{"formula": "VCrGaC (vanadium chromium gallium carbide)", "sg": "No. 186", "xc": "HSE06", "calculated band gap [eV]": 0.0}
{"formula": "CrAu5", "sg": "C2/m", "case": "+1% uniaxial strain along [001]", "xc": "r²SCAN", "net moment [μB per atom]": 0.0}